{"compound": "Ni₂Pd intermetallic", "space_group": "Immm", "method": "r2SCAN", "closest Ni–Ni contact distance [Å]": 2.50, "shortest Ni–Pd bond length [Å]": 2.56}
{"compound": "barium scandium ruthenium oxide Ba₃ScRu₂O₉", "space_group": "P3̄m1", "method": "r2SCAN", "shortest Ru–O bond length [Å]": 1.95, "shortest Sc–O bond length [Å]": 2.10, "shortest Ba–O bond length [Å]": 2.85}
{"compound": "MgCo4Al8", "space_group": "I4/mmm", "method": "r2SCAN", "shortest Co–Al bond length [Å]": 2.46, "shortest Mg–Al bond length [Å]": 2.81}
{"compound": "yttrium tin antimonide Y₄SnSb₃", "space_group": "Pm3̄m", "method": "r2SCAN+rVV10", "shortest Y–Sb bond length [Å]": 3.09, "shortest Y–Sn bond length [Å]": 3.09}